r²SCAN + T-matrix and Boltzmann transport gives Hf_In in indium gallium zinc oxide [R3m] (ordered model, charge +1, no free-carrier scattering, 1e20 defects/cm³, 300 K, relaxation-time approximation) (remark: this method missed its lab check on dopants that give free carriers; the defect's scattering is probably a little low; the real, disordered material conducts heat much less well) a phonon mean free path (below which 50% of the heat is carried) of 140 nm.